## monoclinic GeIBr2 (C2/m), at 4 GPa
HSE06+D3 results
distance from I to its farthest first-shell neighbor: 2.463 Å
relative volume variation: -27.23 %

## tetragonal Sb3O4Br (P4/mmm)
MACE-MPA-0 (machine-learned potential) results
wavenumber of the lowest-lying optical phonon at the Brillouin zone centre (negative if imaginary): -40.19 cm⁻¹

## BaNiRhP2 (I-4m2)
PBEsol+DMFT results
largest screened d-shell local moment in the paramagnetic phase: 0.108 μB
instantaneous d-shell moment (maximum over sites): 1.190 μB
quasiparticle mass enhancement 1/Z: 1.164

## cubic Au3Rh (Pm-3m)
DFT-PBEsol results
average volume per atom: 16 Å³/atom

## MnCo5Ni2 (I4/mmm)
DFT-r2SCAN results
volumetric mass density: 8.739 g/cm³
avg. NN distance rNN: 2.497 Å
cell parameter a: 4.994 Å
length of lattice vector c: 7.118 Å
avg. NN distance at the Ni site (12 neighbors): 2.503 Å

## tetragonal LaRhGe (I41md)
SCAN+rVV10 results
calculated band-gap energy: 0.0 eV

## triclinic CaMg3Sb2N6 (P1)
optB86b-vdW results
electron band mass: 0.22 m_0

## zinc-blende magnesium selenide, -1.6% biaxial strain in the (001) plane
DFT-PBEsol results
calculated band-gap energy: 2.5 eV
observed: unstrained MgSe (zinc blende, F-43m): band gap 4.05 eV (300 K)

## orthorhombic BaCa3O4 (Cmmm)
DFT-r2SCAN results
calculated Eg^dir: 3.277 eV

## tetragonal Mg2Pt4Ag2B (I4/mmm)
DFT-PBEsol results
ΔEf: -0.5 eV/atom

## monoclinic RuCoGa2 (C2/m)
DFT-PBEsol results
highest zone-center phonon frequency of the computed cell: 290.7 cm⁻¹

## hexagonal Ta2Al (P-62m)
DFT-HSE06 results
average volume per atom: 17 Å³/atom

## tetragonal Rb3TlCl4 (I4/mmm)
r2SCAN+SOC results
calculated Eg^dir: 3.590 eV

## trigonal CsK2I3 (P-3m1)
vdW-DF2 results
Debye temperature from elastic constants: 119.9 K

## orthorhombic TiMoZnAl (Pmmm), on the lattice of TiMoAuAl
DFT-r2SCAN results
density of states within about 0.2 eV of the Fermi energy: 0.477 states/eV per atom
average electron speed at the Fermi level: 4.363 10⁵ m/s
intraband plasma frequency ωp (isotropic average): 4.394 eV
ρ × λ (directional average): 13.74 10⁻¹⁶ Ω m²

## cubic Mg3ZnO4 (Pm-3m), -3% uniaxial strain along [111]
DFT-r2SCAN results
cell parameter a: 4.194 Å
volumetric mass density: 4.557 g/cm³
avg. NN distance rNN: 2.097 Å
smallest first-neighbour distance of zinc: 2.097 Å
distance from Zn to its farthest first-shell neighbor: 2.097 Å
mean transverse normal strain: 0.617 %

## cubic ZrRhP (F-43m)
DFT-r2SCAN results
average volume per atom: 18 Å³/atom

## ferroelectric LiNbO3 (R3c)
DFT-r2SCAN results
static dielectric constant ε0: 34
observed: static permittivity 28 (single crystal, along polar axis)

## tetragonal lithium thioantimonate (Li3SbS4) (I-42m)
DFT-PBEsol results
wavenumber of the lowest-lying optical phonon at the Brillouin zone centre (negative if imaginary): 94.24 cm⁻¹
ε∞ (isotropic average): 4.764
orientationally averaged refractive index in the long-wavelength limit: 2.183

## trigonal CdHg4Zn3S8 (P3m1)
PET-OMat-S (machine-learned potential) results
second-order elastic constant C44: 18.88 GPa
νH: 0.336
longitudinal sound velocity vl (polycrystalline): 3.741 km/s
aggregate shear-wave velocity VS: 1.861 km/s
Debye temperature from elastic constants: 214.8 K

## cubic Rb2CaMgF6 (Fm-3m), at 3 GPa
HISS results
wavenumber of the lowest-lying optical phonon at the Brillouin zone centre (negative if imaginary): 77.30 cm⁻¹

## triclinic AgZnInTe2Se (P1)
HLE17 results
electron band mass: 0.11 m_0

## tetragonal vanadyl phosphate (VPO5) (P4/nmm)
BEEF-vdW results
ΔEf: -2.3 eV/atom
observed: VPO5 (phase not stated): formation enthalpy -1658.5 kJ/mol (298 K)

## tetragonal AgIn5S4Se4 (P-42m)
r2SCAN+D3(BJ)-ATM results
remark: doubtful
directional harmonic mean hole mass ⟨1/mh*⟩⁻¹: 0.948 m_0